Computed values

titanium silicide (Ti₅Si₃) (P6₃/mcm), Vac_Si×, reference state for the removed atom: pure Si
functional: PBEsol on rescaled r2SCAN geometries
remark: not checked against measurements
defect formation energy: 4.2 eV

ruthenium silicide (RuSi) (Pm-3m), Vac_Si×, reference state for the removed atom: pure Si
functional: r2SCAN+rVV10 on rescaled r2SCAN geometries
remark: not checked against measurements
defect formation energy: 0.4 eV

W (Pm-3n), Vac_W×, lowest-energy W site
functional: r²SCAN
remark: not checked against measurements
defect formation energy: 3.8 eV
experiment: W (bcc, Im-3m): vacancy formation energy = 3.6 eV (quenching)

molybdenum carbide (MoC) (P-6m2), Vac_C×, reference state for the removed atom: pure C
functional: PBEsol on rescaled r2SCAN geometries
remark: not checked against measurements
defect formation energy: 2.1 eV

Al (Fm-3m), Vac_Al×
functional: r2SCAN+rVV10 on rescaled r2SCAN geometries
remark: not checked against measurements
defect formation energy: 0.8 eV
experiment: Al (Fm-3m): vacancy formation energy = 0.66 eV (recommended monovacancy formation enthalpy)

tantalum silicide (TaSi₂) (P6₂22), Vac_Ta×, reference state for the removed atom: pure Ta
functional: r2SCAN+rVV10 on rescaled r2SCAN geometries
remark: not checked against measurements
defect formation energy: 3.5 eV

WSi2 (I4/mmm), neutral W vacancy, removed W referred to the pure element
functional: RPBE on rescaled r2SCAN geometries
remark: not checked against measurements; vacancy energies converge slowly with the cell's size in this crystal
defect formation energy: 2.9 eV

vanadium carbide (VC) (Fm-3m), Va_C×, reference state for the removed atom: pure C
functional: PBEsol on rescaled r2SCAN geometries
remark: not checked against measurements; run without spin, though r2SCAN would give the crystal moments
defect formation energy: -0.6 eV

molybdenum carbide (Mo₂C) (Pbcn), Vac_Mo×, reference state for the removed atom: pure Mo
functional: RPBE on rescaled r2SCAN geometries
remark: not checked against measurements
defect formation energy: 2.4 eV

intermetallic NbAl₃ (I4/mmm), Vac_Al×, most favorable of the nonequivalent Al sites, with pure Al as the reference for the removed atom
functional: RPBE on rescaled r2SCAN geometries
remark: not checked against measurements
defect formation energy: 2.1 eV

molybdenum nitride (MoN) (Pnma), Vac_N×, reference state for the removed atom: pure N
functional: PBEsol on rescaled r2SCAN geometries
remark: not checked against measurements; the defect's cell may have distorted, which slightly raises its energy
defect formation energy: 2.3 eV

hafnium carbide (HfC) (Fm-3m), Vac_Hf×, defect reconstructed by off-site displacement of host C, elemental reference state for the missing Hf
functional: r²SCAN
remark: not checked against measurements
defect formation energy: 9.2 eV